Simulation summary

Calculations on LiSr3IrO6 in #15 with r2SCAN meta-GGA yield a conduction-band effective mass of 19.00 m_e. With r2SCAN meta-GGA, we obtain for LiCe3S4 in #221 a ⟨q_Bader⟩(Li) of 0.92 e, a ⟨q_Bader⟩(Ce) of 1.67 e and a ⟨q_Bader⟩(S) of -1.48 e.